Calculated properties

Formula & Symmetry & Case & Method & Formation energy [eV] \\
\hline
ordered Ge$_{0.5}$Si$_{2.5}$N$_4$ & Pm, #6 & $\mathrm{Va_{N}}^{0}$ (site 8 of 8), vs. pure elements, 28 atoms/cell & SevenNet-0 (machine-learned potential) & 5.49 \\